| Crystal | Symmetry | Case | Theory | Remark | Result |
|---|---|---|---|---|---|
| adatom of yttrium on the Y-terminated (010) facet of YSi in the CrB structure | - | most stable bulk-truncated termination | DFT (r2SCAN) | not checked against measurements; uses lower magnetic states in which it wasn't relaxed; this ideal face wouldn't be stable in equilibrium | attempt frequency ν_0 (Vineyard) along [001] 4.2 THz; magnitude of the imaginary mode frequency at the saddle point for the hop along [001] 0.9 THz |
| gaseous CuCp(thf) | - | thf: tetrahydrofuran | PBE0-D3(BJ) | - | shortest center-to-ligand Cu-C distance 1.974 Å; maximum centre–ligand Cu–C bond distance 2.655 Å; d(Cu-O), centre to ligand 1.944 Å; IAO atomic charge at the Cu centre 0.71 e; Bader charge of the central Cu atom 0.52 e |
| PtSrSi | No. 198 | r2SCAN-relaxed structure | DFT (r2SCAN) | - | mean Fermi velocity v_F 6.24 ×10⁵ m/s |
| NH3* → NH2* + H* on EtCp-precovered Ru(0001) (1.9 EtCp/nm²) | - | periodic surface cell of 1.59 square nanometres | r2SCAN+rVV10//rev-vdW-DF2 | not checked against measurements | ΔE of reaction with adsorbates at infinite separation -0.39 eV |